compound, space group, functional, remark, result
Y8PTe4Se3, R-3m, r2SCAN+rVV10, "metallic, and in good metals electrons carry most of the heat", "Pugh ratio (K/G) 1.82; longitudinal acoustic velocity 4.68 km/s; transverse sound velocity 2.64 km/s; v_m 2.93 km/s; θ_D 294 K; κ_L,min 0.63 W/(m K)"
C34H28CaN2O8P2, C2, HSE06 hybrid DFT, -, calculated E_g (direct) 3.81 eV; calculated band-gap energy (incl. SOC) 3.66 eV
Mg₆IrIn₂, "P6̄2m, No. 189", r2SCAN meta-GGA, "metallic, and in good metals electrons carry most of the heat", "Pugh ratio (K/G) 1.76; longitudinal acoustic velocity 4.32 km/s; transverse sound velocity 2.46 km/s; v_m 2.73 km/s; θ_D 297 K; κ_L,min 0.68 W/(m K)"
Cu₂GeO₃, "Cc, No. 9", r2SCAN meta-GGA, -, "Pugh ratio (K/G) 3.42; longitudinal acoustic velocity 4.51 km/s; transverse sound velocity 2.07 km/s; v_m 2.33 km/s; θ_D 300 K; κ_L,min 0.90 W/(m K)"
WP₄O₁₂, "C2/c, No. 15", r2SCAN+U, -, shortest P–O bond length 1.44 Å; shortest W–O bond length 2.00 Å
CsRb₂Cd₂Cl₇, "I4/mmm, No. 139", r2SCAN+rVV10, -, V_zz at the Cs nucleus 1.25 ×10²¹ V/m²; cesium electric field gradient (EFG) asymmetry parameter 0.00; magnitude of e²qQ/h at the Cs site 0.104 MHz; maximum cesium nuclear quadrupole resonance (NQR) frequency 0.022 MHz; V_zz at the Rb nucleus -1.78 ×10²¹ V/m²; rubidium electric field gradient (EFG) asymmetry parameter 0.00
CaPd2Ag10, Fmmm, r2SCAN meta-GGA, -, shortest Ag–Ag distance 2.72 Å; shortest Pd–Ag bond length 2.72 Å; shortest Ca–Ag bond length 3.29 Å
SrNi₂Ge₂, "P4/nmm, No. 129", r2SCAN meta-GGA, -, "abs. cross section per particle volume (small sphere in water, 400–700 nm) 30 μm²/μm³; abs. cross section per particle volume (small sphere in water, 700–1350 nm) 5.5 μm²/μm³"
Tl₂NbBr₄Cl₂, "C2/m, No. 12", r2SCAN+rVV10 shifted to the HSE06 gap, -, calculated absorption threshold measured from the band-gap energy 0.16 eV; optical absorption edge at 10 μm⁻¹ (direct transitions only) 2.88 eV; α at 589 nm (direct transitions only) 0.047 per μm; ideal solar cell efficiency for a 0.5 μm thick absorber with direct absorption only 12.3 %
CaMnO(BO₃), "Pnma, No. 62", r2SCAN+U, -, electron band mass 2.90 m0
La₂MgGe₂, "P4/mbm, No. 127", r2SCAN meta-GGA, -, mean Bader charge on lanthanum atoms 1.30 e; mean Bader charge on magnesium atoms 0.81 e; mean Bader charge on germanium atoms -1.71 e
FrGaH₄, "P4₂/nmc, No. 137", r2SCAN meta-GGA, -, hole eff. mass (ab plane) 2.2 m0; m_h* (∥ c) 6.8 m0
Sr2PdP3, P21/c, r2SCAN meta-GGA, -, shortest P–P distance 2.18 Å; shortest Pd–P bond length 2.34 Å; shortest Sr–P bond length 3.12 Å
LaAg₈Sn₃, "P3m1, No. 156", r2SCAN meta-GGA, -, ε_2 at 3 eV excluding the intraband (Drude) term 9.5; ε_2 at 5 eV excluding the intraband (Drude) term 4.7
C₂₄H₂₄N₆O₈S₂Zn, "P1̄, No. 2", r2SCAN+rVV10, -, shortest H–O bond length 0.98 Å; shortest N–H bond length 1.02 Å; shortest H–C bond length 1.08 Å; shortest N–N distance 1.26 Å; shortest C–C distance 1.38 Å; shortest O–S bond length 1.46 Å
Hf3Zn5, Cmcm, r2SCAN meta-GGA, -, R(450 nm) 44 %; R(550 nm) 49 %; R(633 nm) 59 %; R(650 nm) 60 %